Cl in hcp Ru at the symmetric tilt grain boundary with boundary plane (11-24) and rotation axis [1-100], one solute atom per 0.65 nm² by DFT (PBEsol) (remark: the same calculation in r2SCAN missed its lab check) => E_seg,min (from a bulk Ru substitutional site, negative if bound) -1.93 eV